With PET-OMAD-S+D3(BJ) (machine-learned potential), we obtain for ordered BeBr1.5Cl0.5 [Cm] a volume of 23.6 Å³/atom.
With PBEsol, we obtain for the (001) surface of Cr3S4 [C2/m] (10.4 Å film) (remark: not the ground state) a net moment of 1.13 μB/atom.
Calculations on the (11-20) surface of 2H-copper indium oxide (8.3 Å film) with r²SCAN+D3(BJ) yield a theoretical band gap of 0.49 eV.
With PBEsol, we obtain for a neutral gallium-on-indium antisite (Ga_In) (site 1 of 2) in In2Ga3AlAs6 [P3m1] (36-atom cell) a mean outward shift of the defect site's first shell of neighbours of -0.124 Å and a largest shift of a host atom of 0.140 Å.
With PBEsol, we obtain for ordered Ga0.8Al0.2P [I-4m2] a static permittivity of 12.2.
With LDA, we obtain for the (100) surface of Fe2Co5 [C2/m] (11.8 Å film) a work function of 4.13 eV.
Calculations on the (11-20) surface of PbSbAsO6 [P312] (7.8 Å film) with vdW-DF yield an ionization energy of 7.22 eV.
Calculations on the (001) surface of CsGaS2-mC16 (11.0 Å film) with r2SCAN yield an ionization energy of 5.52 eV.
With HSEsol, we obtain for a neutral vacant oxygen site (Va_O) (next to 1 Cu and 1 Li) in LiLa4CuO8 [Cmmm] (28-atom cell) a theoretical gap between filled and empty levels of 1.053 eV.
With HSE06, we obtain for a neutral vacant oxygen site (Va_O) (site 4 of 4) in HfSn3O8 [Pmmm] (24-atom cell) a theoretical widest gap near the Fermi level of 1.501 eV and a theoretical gap between filled and empty levels of 1.501 eV.
Calculations on the (100) surface of Nb2CN [Imm2] (4.5 Å film) with PBEsol (remark: doubtful: it includes the strain energy of another functional's geometry) yield a surface energy of 3.14 J/m2.
With vdW-DF-cx, we obtain for the (11-20) surface of ordered In0.5Ga0.5Sb [P3m1] (6.8 Å film) an ionization energy of 4.83 eV.